{"formula": "SrCaZn₂Si₂", "sg": "P3̄m1", "case": "neutral strontium vacancy, 24 atoms/cell", "xc": "DFT-r2SCAN", "average nearest-neighbor outward relaxation at the defect site [Å]": -0.016, "maximum host-atom displacement Δr_max [Å]": 0.068}
{"formula": "TaVB₃", "sg": "Cmcm", "xc": "PET-MAD-S 1.6 (machine-learned potential)", "remark": "without LO-TO splitting", "ω_max(Γ) [cm^-1]": 828}
{"formula": "Ir2Ni5Ga", "sg": "Fmmm", "xc": "DFT-PBEsol", "ΔE_f [eV atom⁻¹]": -0.11}
{"formula": "YCo2Si2", "sg": "I4/mmm", "case": "(100) surface, 5.7 Å film", "xc": "DFT-HSE06", "calculated VBM–CBM gap [eV]": 0.00}
{"formula": "SrAg2SbAs", "sg": "P4/nmm", "case": "(100) surface, 6.9 Å film", "xc": "HISS", "WF [eV]": 4.50}
{"formula": "InSnSb", "sg": "P63mc", "case": "(11-20) surface, 4.2 Å film", "xc": "DFT-HSE06", "remark": "doubtful: it includes the strain energy of another functional's geometry", "surface energy σ [J m-2]": 0.34}
{"formula": "Mg₂SSe(0 1 0) slab", "sg": "Pmmn", "case": "21.3 Å thick film", "xc": "optB86b-vdW", "valence band maximum below the vacuum level [eV]": 5.11}
{"formula": "Mo₈CP₃", "sg": "P422", "xc": "mBEEF", "remark": "doubtful: it includes the strain energy of another functional's geometry", "mixing energy relative to Mo₂P and Mo₂C in the I4/mcm structure [meV atom⁻¹]": 40.81}